GW (G0W0 from r²SCAN) run on CdAs2O6 (P-31m), constrained to the MgAs2O6 lattice finished: computed bandgap energy = 5.4 eV